DFT results

[DFT-PBEsol] BaCuSnF6 (C2): theoretical bandgap energy = 0.30 eV
[optPBE-vdW] orthorhombic PdNb5 (#65): heat of formation = -0.10 eV atom⁻¹
[DFT-PBEsol] PtCuNi2Al4 (Amm2): electronic density of states near the Fermi level (within about 0.2 eV) = 0.310 states/eV per atom
[PBEsol+DMFT] cubic RhLuNaSb (#216): max. long-lived d moment (PM state) = 0.000 μ_B, highest instantaneous on-site magnetic moment of the d electrons = 1.129 μ_B
[PET-OMat-S (machine-learned potential)] tetragonal Co4Sc5Ge (#123) (remark: without LO-TO splitting): maximum zone-center phonon frequency (no LO-TO splitting) = 302 cm^-1
[DFT (r2SCAN)] orthorhombic GaPd2Ti2Sb (#40): theoretical direct band gap = 0.662 eV
[hybrid DFT (HSE06)] tetragonal InAlPd2Ta2 (#115): theoretical bandgap energy = 0.59 eV
[DFT (r2SCAN)] trigonal Zn3Mg3Se5Te (#156), with the lattice vectors of Cd3Zn3Se5Te: E_onset (α = 10 μm⁻¹) = 3.308 eV, optical reflectivity at a wavelength of 589 nm = 20.05 %, index of refraction at 589 nm = 2.620, optical extinction coefficient at a wavelength of 589 nm = 0.042, index of refraction at 193 nm = 2.130, optical extinction coefficient at a wavelength of 193 nm = 1.687
[MACE-MPA-0 (machine-learned potential)] trigonal Cu3NiCo2 (#156): V/N = 11.4 Å^3/atom
[SOGGA] trigonal Cu3Lu3SeS5 (#157) (remark: doubtful: it includes the strain energy of another functional's geometry): heat of formation = -1.30 eV atom⁻¹
[HSE12s] rhombohedral RhFe3Si4 (#146): theoretical bandgap energy = 0.00 eV
[mBEEF] rhombohedral BiInK2I6 (#146): conduction-band effective mass = 0.28 mₑ